(010) PuNiC<sub>2</sub> surface (Amm2, #38), 4.5 Å slab | HSE03 (remark: doubtful: it includes the strain energy of another functional's geometry) | γ<sub>surf</sub>: 1.91 J/m²
(100) YCoSn surface (Pnma, #62), 3.6 Å slab | HISS+SOC | theoretical band gap: 0.56 eV